DFT results

An In atom (neighbours O at 2.06, 2.10 and 2.26 Å; nearest metal Zn at 2.76 Å; 2.35 Å from the defect) with the most spin in its sphere at an O vacancy holding one H (charge 0; as H on metal; the missing O was bonded to 2 In and 1 Zn; nearest metals Zn at 1.7 Å, In at 2.3 Å, In at 2.4 Å, Ga at 3.2 Å and Ga at 3.7 Å) in amorphous InGaZnO4 of low density (4.75 g/cm³) was studied in HSE06 on r²SCAN geometries (remark: a learned potential made the glass; this form is never the stable one in HSE06), where its l = 0 component of the spin population in the atom's PAW augmentation sphere equals 0.175 electrons, its p-projected spin density integrated over the atomic PAW sphere equals 0.069 electrons and its d-projected spin population within the atomic PAW sphere equals 0.012 electrons.